Computed values

DD-PBE0 on HSE06 geometries gives the H(i)–P(N) pair in wurtzite GaN (space group P63mc) (charge 0, spin 1/2, about Cs symmetry, nucleus: Ga with 4 N at 1.95 to 1.97 Å and 1 H at 2.22 Å, 2.22 Å from the atom with the most spin, mean of 2 alike) (remark: this charge is never the stable one) a ⁶⁹Ga nuclear quadrupole coupling eQV_zz/h of 4.73 MHz and a ∫(ρ↑ − ρ↓) dV over the atom's Voronoi cell of 0.009 electrons.